Calculated properties

Within DLPNO-CCSD(T)/CBS//B3LYP-D4 plus ωB97M-V/SMD solvation with no outer waters and a literature proton hydration energy, [B(HO2)(OH)3]⁻ = [B(O2)(OH)3]²⁻ + H⁺ (aqueous) (ligand, in any protonation state: peroxide) (remark: the same calculation in ωB97M-V/SMD missed its lab check; the method's mean absolute error on like measurements is 4.4 log units) is found to have a pKa at 25 °C of 25.2. the acid dissociation [Ni(H2O)6]²⁺ ⇌ [Ni(OH)(H2O)5]⁺ + H⁺ in water was studied in ωB97M-V/C-PCM//B3LYP-D4 with no outer waters and a literature proton hydration energy (remark: the same calculation in ωB97M-V/SMD missed its lab check), where its pKa at 25 °C equals 6.5. the deprotonation of [Sb(H2PO4)(OH)2(H2O)2] in water to give [Sb(HPO4)(OH)2(H2O)]⁻, H2O and H⁺ (ligand, in any protonation state: phosphate) was studied in PBE0-D3(BJ)/SMD//B3LYP-D4 with no outer waters and a literature proton hydration energy (remark: the same calculation in ωB97M-V/SMD missed its lab check; the method's mean absolute error on like measurements is 4.1 log units), where its pKa at 25 °C equals 4.9. [Zn(NO3)(H2O)5]⁺ = [Zn(NO3)(OH)(H2O)3] + H2O + H⁺ (aqueous) (ligand, in any protonation state: nitrate) was studied in r²SCAN-D4/SMD//B3LYP-D4 with 12 explicit outer waters (remark: the same calculation in ωB97M-V/SMD missed its lab check; the method's mean absolute error on like measurements is 2.6 log units), where its pKa at 25 °C equals 5.2. the acid dissociation [Ga(C2H3O2)(H2O)5]²⁺ ⇌ [Ga(C2H3O2)(OH)(H2O)4]⁺ + H⁺ in water (ligand, in any protonation state: acetate) was studied in DLPNO-CCSD(T)/CBS//B3LYP-D4 plus ωB97M-V/SMD solvation with no outer waters and a literature proton hydration energy (remark: the same calculation in ωB97M-V/SMD missed its lab check; the method's mean absolute error on like measurements is 4.4 log units), where its pKa at 25 °C equals -0.8. the acid dissociation [MoO(OH)(H2O)4]²⁺ ⇌ [MoO(OH)2(H2O)3]⁺ + H⁺ in water was studied in PBE0-D3(BJ)/SMD//B3LYP-D4 with 12 explicit outer waters (remark: the same calculation in ωB97M-V/SMD missed its lab check; the method's mean absolute error on like measurements is 2.2 log units), where its pKa at 25 °C equals -1.4. Within PBE0-D3(BJ)/SMD//B3LYP-D4 with 12 explicit outer waters, the aqueous-phase deprotonation [Sn(C3H4N2)(H2O)3]²⁺ → [Sn(C3H4N2)(OH)(H2O)]⁺ + H⁺ + H2O (ligand, in any protonation state: imidazole) (remark: the same calculation in ωB97M-V/SMD missed its lab check; the method's mean absolute error on like measurements is 2.2 log units) is found to have a pKa at 25 °C of -1.2. Within ωB97M-V/C-PCM//B3LYP-D4 with no outer waters and a literature proton hydration energy, the aqueous equilibrium [Cu(OH)(H2O)5]²⁺ ⇌ [CuO(H2O)4]⁺ + H2O + H⁺ (remark: the same calculation in ωB97M-V/SMD missed its lab check; a ligand is largely a radical, so the oxidation state is only formal) is found to have a pKa at 25 °C of -6.0. the addition of H2O to [Si(C2O4)(OH)3]⁻ with loss of H⁺ to form [Si(C2O4)(OH)4]²⁻ in aqueous media (ligand, in any protonation state: oxalate) was studied in r²SCAN-D4/SMD//B3LYP-D4 with 12 explicit outer waters (remark: the same calculation in ωB97M-V/SMD missed its lab check; the method's mean absolute error on like measurements is 2.6 log units), where its pKa at 25 °C equals 6.9. Within r²SCAN-D4/SMD//B3LYP-D4 with no outer waters and a literature proton hydration energy, the aqueous-phase deprotonation [Ce(C2HO4)(H2O)7]²⁺ → [Ce(C2O4)(H2O)6]⁺ + H⁺ + H2O (ligand, in any protonation state: oxalate) (remark: the same calculation in ωB97M-V/SMD missed its lab check; the method's mean absolute error on like measurements is 4.0 log units; Ce's f orbital was held fixed, which can move it by several kJ/mol) is found to have a pKa at 25 °C of -0.7. Within ωB97M-V/C-PCM//B3LYP-D4 with no outer waters and a literature proton hydration energy, the aqueous equilibrium [VO(OH)3] ⇌ [VO2(OH)2]⁻ + H⁺ (remark: the same calculation in ωB97M-V/SMD missed its lab check) is found to have a pKa at 25 °C of 2.9. the acid dissociation [Pd(C3H4N2)(H2O)3]²⁺ ⇌ [Pd(C3H4N2)(OH)(H2O)2]⁺ + H⁺ in water (ligand, in any protonation state: pyrazole) was studied in LC-ωPBE-D3(BJ)/SMD//B3LYP-D4 with no outer waters and a literature proton hydration energy (remark: the same calculation in ωB97M-V/SMD missed its lab check; the method's mean absolute error on like measurements is 4.1 log units), where its pKa at 25 °C equals 1.0. the acid dissociation [Cd(C6H5N3)(H2O)5]²⁺ ⇌ [Cd(C6H4N3)(H2O)5]⁺ + H⁺ in water (ligand, in any protonation state: benzotriazole) was studied in ωB97M-V/SMD//B3LYP-D4 with 12 explicit outer waters (remark: this method missed its lab check; the method's mean absolute error on like measurements is 1.6 log units), where its pKa at 25 °C equals 6.5 and its standard Gibbs energy of reaction at 25 °C equals 36.9 kJ/mol. Within LC-ωPBE-D3(BJ)/SMD//B3LYP-D4 with no outer waters and a literature proton hydration energy, the dissociation C4H7NO4 ⇌ C4H6NO4⁻ + H⁺ in water (ligand, in any protonation state: L-aspartate) (remark: the same calculation in ωB97M-V/SMD missed its lab check; the method's mean absolute error on like measurements is 3.8 log units) is found to have a pKa at 25 °C of 7.8. Within LC-ωPBE-D3(BJ)/SMD//B3LYP-D4 with no outer waters and a literature proton hydration energy, the aqueous equilibrium [In(HO2)(H2O)5]²⁺ ⇌ [In(HO2)(OH)(H2O)4]⁺ + H⁺ (ligand, in any protonation state: peroxide) (remark: the same calculation in ωB97M-V/SMD missed its lab check; the method's mean absolute error on like measurements is 4.1 log units) is found to have a pKa at 25 °C of 2.3. the aqueous equilibrium [La(NH3)(H2O)7]³⁺ + H2O ⇌ [La(NH3)(OH)(H2O)7]²⁺ + H⁺ was studied in r²SCAN-D4/SMD//B3LYP-D4 with no outer waters and a literature proton hydration energy (remark: the same calculation in ωB97M-V/SMD missed its lab check; the method's mean absolute error on like measurements is 4.0 log units), where its pKa at 25 °C equals 11.1.